Computed values

- Gd₃BiO₆ (gadolinium bismuth oxide) (space group P3̄m1): r2SCAN incompressibility 139 GPa